| formula | system | theory | remark | stable charge across the gap of amorphous InGaZnO4 [e] |
|---|---|---|---|---|
| defect complex of W_Ga and F near the interface of amorphous HfO2 on amorphous InGaZnO4 | d_int = 2.8 Å (in a-InGaZnO4, from interface #1) | r2SCAN meta-GGA | one site in one model; shallow levels aren't counted; its depth differs with its charge | 2 |
| Sn_Ga point defect close to the interface of amorphous Al2O3 on amorphous InGaZnO4 | 2.5 Å deep in the a-InGaZnO4 layer measured from interface 2, bonded to 4 O | HSE06 hybrid DFT | one site in one model; shallow levels aren't counted | 1 |
| Sn on Ga's site near the interface of amorphous SiO2 on amorphous InGaZnO4 (model 2) | 4.8 Å deep in the a-InGaZnO4 layer measured from interface 1, bonded to 5 O | TASK | one site in one model; shallow levels aren't counted | 1 |